Q: What does r2SCAN with HSE06 band edges give for Zr vacancy in Ca2Zr3O8 in C2/m (site 2a at 0 0 0, in the growth that favours it most)?
A: The defect formation energy ΔH_D,q (q = +4, E_F = E_V) is 2.09 eV, the defect formation energy ΔH_D,q (q = +3, E_F = E_V) is 3.05 eV, the defect formation energy ΔH_D,q (q = +1, E_F = E_V) is 5.21 eV, the defect formation energy ΔH_D,q (q = -1, E_F = E_V) is 7.84 eV, the defect formation energy ΔH_D,q (q = -3, E_F = E_V) is 11.96 eV and the defect formation energy ΔH_D,q (q = -4, E_F = E_V) is 14.34 eV.

Task: estimate the r2SCAN with HSE06 band edges result for interstitial P in GaAlP2 in R3m (in the growth that favours it most).
Answer: defect formation energy ΔH_D,q (q = +3, E_F = E_V) 2.89 eV, defect formation energy ΔH_D,q (q = +2, E_F = E_V) 2.80 eV, defect formation energy ΔH_D,q (q = +1, E_F = E_V) 2.86 eV, defect formation energy ΔH_D,q (q = 0, E_F = E_V) 3.66 eV and defect formation energy ΔH_D,q (q = -1, E_F = E_V) 4.78 eV

Q: What does r2SCAN with HSE06 band edges give for Sn on Sb's site in CaCuSb in P63/mmc (in the growth that favours it most)?
A: The defect formation energy ΔH_D,q (q = 0, E_F = E_V) is -0.10 eV and the defect formation energy ΔH_D,q (q = -1, E_F = E_V) is -0.09 eV.

Task: estimate the r2SCAN with HSE06 band edges result for a H_i center in In2TeO6 in No. 150 (in the growth limit that most favours this defect).
Answer: defect formation energy ΔH_D,q (q = +1, E_F = E_V) -2.34 eV and defect formation energy ΔH_D,q (q = 0, E_F = E_V) 0.72 eV

Q: What does r2SCAN with HSE06 band edges give for O vacancy in β-TaON in P21/c (in the growth that favours it most) (remark: further charges may be stable)?
A: The defect formation energy ΔH_D,q (q = +2, E_F = E_V) is -2.88 eV, the defect formation energy ΔH_D,q (q = +1, E_F = E_V) is -0.65 eV and the defect formation energy ΔH_D,q (q = 0, E_F = E_V) is 1.97 eV.

Q: What does r2SCAN+rVV10 with HSE06 band edges give for a Sn_In center in Mg2In2Se5 in No. 164 (in the growth limit that most favours this defect) (remark: further charges may be stable)?
A: The defect formation energy ΔH_D,q (q = +1, E_F = E_V) is -0.33 eV and the defect formation energy ΔH_D,q (q = -1, E_F = E_V) is 2.26 eV.

Task: estimate the r2SCAN with HSE06 band edges result for Tb vacancy in Tb3Cu3Sb4 in I-43d (in the growth that favours it most).
Answer: defect formation energy ΔH_D,q (q = 0, E_F = E_V) 2.24 eV, defect formation energy ΔH_D,q (q = -1, E_F = E_V) 2.26 eV, defect formation energy ΔH_D,q (q = -2, E_F = E_V) 2.31 eV and defect formation energy ΔH_D,q (q = -3, E_F = E_V) 2.43 eV

Task: estimate the r2SCAN+rVV10 with HSE06 band edges result for a Se_I center in ScI3 in No. 148 (in the growth limit that most favours this defect).
Answer: defect formation energy ΔH_D,q (q = +1, E_F = E_V) 1.40 eV, defect formation energy ΔH_D,q (q = 0, E_F = E_V) 1.89 eV and defect formation energy ΔH_D,q (q = -1, E_F = E_V) 2.78 eV

Task: estimate the r2SCAN with HSE06 band edges result for a Mg_Ga center in SrGaTaO5 in No. 15 (in the growth limit that most favours this defect).
Answer: defect formation energy ΔH_D,q (q = +2, E_F = E_V) 0.52 eV, defect formation energy ΔH_D,q (q = 0, E_F = E_V) 2.03 eV and defect formation energy ΔH_D,q (q = -1, E_F = E_V) 3.17 eV

Task: estimate the r2SCAN+rVV10 with HSE06 band edges result for a C_Sb center in RbSb2 in No. 12 (4i site, fractional coordinates 0.1, 0, 0.61, growth regime where this defect forms most readily).
Answer: defect formation energy ΔH_D,q (q = +1, E_F = E_V) 3.44 eV, defect formation energy ΔH_D,q (q = 0, E_F = E_V) 3.53 eV and defect formation energy ΔH_D,q (q = -1, E_F = E_V) 4.07 eV

Task: estimate the r2SCAN with HSE06 band edges result for a Mg_Cu center in LaCuTeS in No. 14 (in the growth limit that most favours this defect).
Answer: defect formation energy ΔH_D,q (q = +1, E_F = E_V) 0.34 eV and defect formation energy ΔH_D,q (q = 0, E_F = E_V) 1.40 eV

Task: estimate the r2SCAN with HSE06 band edges result for a Mg_In center in Bi3In5S12 in No. 12 (2c site (0, 0, 0.5), most favorable growth conditions for this defect) (remark: further charges may be stable).
Answer: defect formation energy ΔH_D,q (q = +1, E_F = E_V) 0.96 eV and defect formation energy ΔH_D,q (q = -1, E_F = E_V) 1.17 eV